First-principles data

Q: What does DFT-PBE give for a (11-20) film of LiGaTe2 (about 11 Å thick (on the ordered crystal's own axes), with S for the outermost Te)?
A: The conduction band minimum below the vacuum level is 4.43 eV.

Q: What does DFT-PBEsol give for the (001) surface of diamond-cubic Ge in Fd-3m (17.1 Å film, hydrogen-capped)?
A: The conduction band minimum below the vacuum level is 3.78 eV.

Q: What does DFT-PBE give for ordered Ga0.75Al0.25N in Pm?
A: The ε_s is 10.3.

Task: estimate the GFN1-xTB (tight binding) result for ordered Ge0.25Si0.75C in P3m1.
Answer: excess enthalpy over a mechanical mixture of P3m1 Ge5Si3 and P3m1 C5Si3 -112.3 meV atom⁻¹